| Formula | Space group | Theory | Remark | Result |
|---|---|---|---|---|
| Cu5As | #65 | DFT-r2SCAN | - | unscreened plasma energy of free electrons 6.79 eV; least unscreened plasma energy over polarisations 6.36 eV; lowest plasmon 16.53 eV; plasmonic quality −ε1/ε2 at 633 nm 0.50; sunlight absorbed by an opaque piece 31 %; daylight through a 10 nm film 30 % |
| SrRhPd2Ga4 | #166 | DFT-r2SCAN | - | states at the Fermi level 0.41 per eV per atom |
| Bi2NiO6 | #58 | r²SCAN+U | - | electron mass (along b) 1.1 m_e; electron mass (along c) 1.4 m_e; electron mass (along a) 1.5 m_e |
| RbAlP2O7 | #2 | DFT-r2SCAN | - | distance to the next valence band 0.09 eV |
| LaMgSnBi | Pmmm | r²SCAN+rVV10 | - | mean Bader basin volume (La) 24.1 Å³; mean Bader basin volume (Mg) 11.0 Å³; mean Bader basin volume (Sn) 37.2 Å³; mean Bader basin volume (Bi) 39.3 Å³ |
| La2PdPt3In2 | #156 | DFT-r2SCAN | - | resistivity times mean free path along worst axis 28.9 ×10⁻¹⁶ Ω m² |
| Na6Mo10O33 | #2 | DFT-r2SCAN | - | distance to the next valence band 0.00 eV |
| NaLiSeO4 | I-4 | DFT-r2SCAN | - | electron effective mass 0.66 m_e |
| Zr2Fe5SiB2 | Pm | DFT-HSE06 | - | calculated band gap 0.00 eV |
| NbHTeS | R3m | r²SCAN+rVV10 | - | mean Bader charge (Nb) 1.66 e; mean Bader charge (H) -0.45 e; mean Bader charge (Te) -0.34 e; mean Bader charge (S) -0.86 e |
| ZrNbAs | #62 | DFT-r2SCAN | metallic, and in good metals electrons carry most of the heat | bulk over shear modulus 1.79; longitudinal sound speed 6.08 km/s; transverse sound speed 3.44 km/s; mean sound speed 3.83 km/s; Debye temperature 432 K; minimum lattice thermal conductivity 1.0 W/(m K) |
| Pt2ZrGa | #194 | DFT-r2SCAN | - | calculated band gap 0.00 eV |